Simulation summary

thermal atomic layer deposition of ruthenium from (p-cymene)(1,3-cyclohexadiene)ruthenium and N2H4 on the Ru(0001) surface, doses: 10 Pa for 2 s then 100 Pa for 10 s, with 5 s purges, chd: 1,3-cyclohexadiene, cymene: p-cymene
functional: a mean-field microkinetic model on rev-vdW-DF2 (worse than guessing on published processes)
remark: this model missed its lab check; the model has no sink for the precursor's carbon, so any that stays limits growth; self-limited growth
net Ru growth per cycle (400 °C): 1.3 atoms/nm²